{"formula": "chlorinated (0001) face of α-phase Al2O3 with surface densities of 5.1 nm⁻² for terminal Cl and 5.1 nm⁻² for μ-OH", "case": "etch step *AlCl + *O + HF(g) + HF(g) → *AlCl-F + *O-H + HF(g) (HF splitting its H-F bond over AlCl and O, with a second HF as the proton's relay), 1.37 nm² surface cell", "xc": "HSE06-D3(BJ)//r²SCAN+rVV10", "remark": "not checked against measurements; a higher saddle may lie on the way; the saddle covers only a later part of the step", "activation energy from the adsorbed state [eV]": 0.25}
{"formula": "hydrogen-terminated silicon (110) with one Si-H bond per top-layer atom", "case": "etch step (*Si)Si(OH)3 + H2O(g) + H2O(g) → *SiH + H2O(g) + Si(OH)4(g) (H2O breaking the last Si-Si back bond, with a second H2O as the proton's relay; once the site has reacted with 2 H2O), 1.25 nm² surface cell", "xc": "HSE06-D3(BJ)//r²SCAN+rVV10 with a CCSD(T) cluster correction", "remark": "r2SCAN+rVV10 missed its lab check on barriers; a lower path may exist; in some methods the barrier is that of a needless saddle; the relay never takes the proton", "activation barrier from an intermediate [eV]": 1.42, "transition-state energy relative to the separated reactants [eV]": 0.45, "overall activation barrier including desorption (largest uphill energy difference from any state to a later one) [eV]": 1.42}
{"formula": "α-cristobalite SiO2(101) with 4.9 single silanols per nm²", "case": "reaction O-H* + Co(acac)3 → O-Co(acac)2* + Hacac (first ligand exchange), 1.63 nm² cell", "xc": "r²SCAN+rVV10", "remark": "this method missed its lab check on barriers; a structure isn't fully relaxed; its electronic state is in doubt; the saddle may be that of another motion", "activation energy from the adsorbed state [eV]": 1.45, "transition-state energy relative to the separated reactants [eV]": 0.01, "reverse activation energy from the adsorbed products [eV]": 1.13}
{"formula": "NH2/NH-terminated a-Si3N4 (4.3 NH2 nm⁻², 4.3 NH nm⁻²)", "case": "etch step (*N)2(*NH)SiF + HF(g) → (*N)(*NH)SiF2 + *NH (HF breaking the Si-N back bond (to *N)), at the Si atom initially bonded to one F (1.61 Å) and three N (1.70, 1.78, 1.82 Å), 1.78 Å bond cleaved, 1.16 nm² surface cell", "xc": "HSE06-D3(BJ)//r²SCAN+rVV10", "remark": "r2SCAN+rVV10 missed its lab check on barriers; a higher saddle may lie on the way; a proton is already shared or passed in the adsorbed state; its edge-sharing tetrahedra may be unusually reactive; one patch of a glass that a learned potential made; one site of one small amorphous model; the surface is metastable, as it has a lower form", "activation energy from the adsorbed state [eV]": 1.52}
{"formula": "hydrogen-terminated germanium (111) with one Ge-H bond per top-layer atom", "case": "etch step (*Ge)GeH3 + *Ge-H → *Ge + *Ge + GeH4(g) (GeH4 leaving, with a neighbour's H; once the site has reacted with 2 H2), 1.25 nm² surface cell", "xc": "HSE06-D3(BJ)//r²SCAN+rVV10", "remark": "r2SCAN+rVV10 missed its lab check on barriers", "activation energy [eV]": 1.36}